DFT results

Calculations on CuFeBr2Cl2 (space group C2) with r2SCAN+U+rVV10 yield a ΔHf of -0.73 eV per atom.